{"compound": "amorphous indium gallium zinc oxide with an atomic ratio of In:Ga:Zn = 1:4:1", "system": "O atom (bonded to 1 In and 2 Ga; 2.71 Å from the defect) at an O vacancy holding one H (charge +1; as H on metal; the missing O was bonded to 1 In and 2 Ga; nearest metals Ga at 2.1 Å, In at 2.5 Å, Ga at 2.6 Å, Ga at 3.2 Å and Ga at 3.4 Å)", "method": "LAK on r²SCAN geometries", "remark": "such values missed their lab check; a learned potential made the glass", "quadrupole coupling C_Q of ¹⁷O [MHz]": -4.35}